Simulation summary

Calculations on rhodium replacing hafnium (RhHf) in monoclinic hafnium dioxide (space group P2_1/c, monoclinic) (total magnetic moment 0 μB for q = -3 and 1 μB for q = -4, metastable configuration at q = -3) with HSE06 (remark: a lower electronic state was found; one charge is never the lowest (negative U); such energies were too low in their lab check) yield a vertical defect-to-conduction-band transition energy, initial charge -4 of 2.34 eV.